Simulation summary

cubic GaCo10B3 in No. 225, As as a dilute alloying solute
functional: r2SCAN meta-GGA
heat of solution of As: -0.24 eV
heat of solution of As at saturation: 0.29 eV
change of volume by one atom of As: -0.8 Å³

orthorhombic CoGe2 in No. 64, As as a dilute alloying solute
functional: r2SCAN meta-GGA
heat of solution of As: -0.15 eV
heat of solution of As at saturation: 0.16 eV
change of volume by one atom of As: 0.6 Å³

monoclinic Ti4ZrN in No. 15, As as a dilute alloying solute
functional: r2SCAN meta-GGA
heat of solution of As: -1.68 eV
heat of solution of As at saturation: 1.57 eV
change of volume by one atom of As: -9.7 Å³

orthorhombic CuSi in No. 71, As as a dilute alloying solute
functional: r2SCAN meta-GGA
heat of solution of As: 0.28 eV
heat of solution of As at saturation: 0.53 eV
change of volume by one atom of As: 4.4 Å³

trigonal Zr6CN in No. 163, As as a dilute alloying solute
functional: r2SCAN meta-GGA
heat of solution of As: -1.96 eV
heat of solution of As at saturation: 1.38 eV
change of volume by one atom of As: 16.0 Å³

orthorhombic HfGe in No. 62, As as a dilute alloying solute
functional: r2SCAN meta-GGA
heat of solution of As: -0.06 eV
heat of solution of As at saturation: 0.94 eV
change of volume by one atom of As: 1.4 Å³

tetragonal Mo3B2 in No. 127, As as a dilute alloying solute
functional: r2SCAN meta-GGA
heat of solution of As: 1.70 eV
heat of solution of As at saturation: 2.41 eV
change of volume by one atom of As: 10.4 Å³

orthorhombic MnLaSi2 in No. 63, As as a dilute alloying solute
functional: r2SCAN meta-GGA
heat of solution of As: -0.80 eV
heat of solution of As at saturation: 1.22 eV
change of volume by one atom of As: 3.9 Å³
excess of the heat at saturation over that from the element: 2.02 eV

Ti2GeSi3 in C2221, dilute As solute
functional: r2SCAN meta-GGA
heat of solution of As: -0.34 eV
heat of solution of As at saturation: 0.23 eV
change of volume by one atom of As: -0.4 Å³
excess of the heat at saturation over that from the element: 0.58 eV

FeCo3B4 in Pm, dilute As solute
functional: r2SCAN meta-GGA
heat of solution of As: 3.15 eV
heat of solution of As at saturation: 3.45 eV
change of volume by one atom of As: 10.6 Å³

orthorhombic Hf4SiC2 in No. 63, As as a dilute alloying solute
functional: r2SCAN meta-GGA
heat of solution of As: -2.07 eV
heat of solution of As at saturation: -0.06 eV
change of volume by one atom of As: 0.8 Å³

hexagonal GaCo3Zr2 in No. 194, As as a dilute alloying solute
functional: r2SCAN meta-GGA
heat of solution of As: -1.45 eV
heat of solution of As at saturation: 0.76 eV
change of volume by one atom of As: -0.3 Å³